{"compound": "Ag3BiTe4", "space_group": "C2/m", "method": "DFT-HSE06", "theoretical E_gap [eV]": 0.00}
{"compound": "Pt2MnZr", "space_group": "#119", "system": "UUD spin structure", "method": "DFT-PBEsol", "theoretical E_gap [eV]": 0.00}
{"compound": "Pd3Se4", "space_group": "C2/m", "system": "-1.5% uniaxial strain along [100]", "method": "DFT-HSE06", "theoretical E_gap [eV]": 0.00}
{"compound": "HgFr4P2", "space_group": "#166", "method": "r²SCAN+SOC", "theoretical E_gap [eV]": 0.60}
{"compound": "Sr2Ni2As2N", "space_group": "C2/m", "system": "+1% uniaxial strain along [001]", "method": "PBEsol+DMFT", "theoretical E_gap [eV]": 0.00}
{"compound": "BiLa6SbO6", "space_group": "#8", "method": "DFT-PBEsol", "theoretical E_gap [eV]": 0.54}
{"compound": "CO2", "space_group": "P42/mnm", "system": "at 2 GPa", "method": "r²SCAN0", "theoretical E_gap [eV]": 9.51}
{"compound": "indium gallium zinc oxide", "space_group": "#160", "system": "-1.5% (11-20) biaxial strain", "method": "BLYP", "theoretical E_gap [eV]": 1.07, "measured": "unstrained InGaZnO4 (R-3m): band gap = 3.5 eV (single crystal)"}
{"compound": "Nb3TiB2Sn2", "space_group": "#156", "method": "DFT-HSE06", "theoretical E_gap [eV]": 0.00}
{"compound": "Li2Au2La", "space_group": "#139", "system": "+1.6% biaxial (001) strain at constant perpendicular cell length", "method": "r²SCAN+D3(BJ)", "theoretical E_gap [eV]": 0.00}
{"compound": "21R-carborundum", "space_group": "#160", "system": "uniaxial ε_[1-100] = -3%, ε⊥ = 0", "method": "GFN1-xTB (tight binding)", "theoretical E_gap [eV]": 1.96, "measured": "unstrained SiC (21R, R3m): band gap = 2.86 eV (4.2 K, indirect, exciton gap (exciton binding energy not added))"}
{"compound": "CsLi2Br3", "space_group": "P-4m2", "method": "DFT-HSE06", "theoretical E_gap [eV]": 5.77}
{"compound": "inverse perovskite Sr3GeO", "space_group": "#62", "system": "+1.5% (001) biaxial strain", "method": "DFT-HSE06", "theoretical E_gap [eV]": 0.88}
{"compound": "Cu3Ag5", "space_group": "#38", "method": "r²SCAN-L", "theoretical E_gap [eV]": 0.00}
{"compound": "MoNb2O8", "space_group": "#35", "method": "DFT-HSE06", "theoretical E_gap [eV]": 2.64}
{"compound": "Hg2SO4", "space_group": "P2/c", "method": "DFT (LDA)", "theoretical E_gap [eV]": 1.89}